Simulation summary

Task: estimate the r²SCAN ΔSCF result for an O atom (neighbours Zn at 2.03 Å (which has 5 O), In at 2.11 Å (5 O), In at 2.19 Å (6 O), Zn at 2.21 Å (5 O)) in non-crystalline InGaZnO4 formed by cooling at 3 kelvin per picosecond (defect-free, melt-quenched sample 5) (remark: not checked against measurements; a learned potential made the glass).
Answer: oxygen 1s core-level binding energy minus its mean value in the film without defects -0.82 eV

Q: What does RPBE//r²SCAN+rVV10 give for the reaction O-Si(SiCl3)Cl2* + H2O + H2O → O-Si(SiCl3)Cl(OH)* + HCl + H2O (co-reactant's ligand exchange; following O-H* + Si2Cl6 → O-Si(SiCl3)Cl2* + HCl; the grafted Si is bonded to one O of the surface; SiCl3 = trichlorosilyl) on α-cristobalite SiO2(101) surface with a single-silanol density of 4.9 nm⁻² (surface cell area 1.63 nm²) (remark: r2SCAN+rVV10 missed its lab check on barriers)?
A: The forward reaction barrier from the adsorbed state is 0.81 eV, the transition-state energy relative to the separated reactants is 0.27 eV, the reverse barrier from the adsorbed products is 0.37 eV and the effective energy barrier including the desorption step (largest climb from any state to any later state) is 0.81 eV.